diamond cubic Si (Fd-3m), Sr on Si's site, charge +1, 1 unpaired electron, Sr relaxed off the site / DFT-r2SCAN (remark: rough, as its spin state depends on the k-points) / Sr–Si distance for the 2 nearest Si atoms among the neighbors of Sr and of its initial site 2.90 Å / distance r(Sr–Si) to the 3rd–4th nearest Si (counting atoms neighbouring Sr or its initial position) 3.07 Å